Mo (Im-3m), interstitial-substitutional C-Cl pair (Cl on the Mo site), 108-site supercell, 3.83 Å apart, sharing no host neighbours, C beside 6 Mo; RPBE on rescaled r2SCAN geometries (remark: not checked against measurements; the interaction reaches far, so further shells and periodic images may matter); binding energy Eb (positive values indicate an attractive interaction): 0.242 eV